At the r2SCAN+rVV10 level, the etch step (*Si)3SiCl + HF(g) → (*Si)2SiClF + *SiH (HF breaking the Si-Si back bond) on Si(111), with one H on each top Si atom (1.15 nm² cell) shows a ΔZPE for reactant adsorption of 0.05 eV. According to r2SCAN+rVV10, the ligand transfer F* + TiCl4 → Cl* + TiFCl3, which hands Cl to a top Zr atom (originally bonded to 6 F; already with 2 Cl in place of as many F) on β-phase ZrF4(100) (1.54 nm² surface cell) has a ΔZPE of adsorption before reaction of 0.03 eV. At the r2SCAN+rVV10 level, the etch step *Ga + *SbH2 + HBr(g) → *Ga-Br + SbH3(g) (HBr turning SbH2 into SbH3; once the site has reacted with 2 HBr) on clean (110) facet of GaSb (1.58 nm² surface cell) shows a ΔZPE for reactant adsorption of 0 eV and a change in zero-point energy from isolated reactants to isolated products of 0.00 eV. At the r2SCAN+rVV10 level, the reaction OH* + tBuOH → OtBu* + H2O (surface group's replacement) on hydroxylated (0001) surface of wurtzite-type ZnO, bearing 5.6 bridging OH groups per square nanometre (1.08 nm² surface cell) (remark: the polar slab has an unscreened field) shows a zero-point correction to E_ads before reaction of 0.03 eV.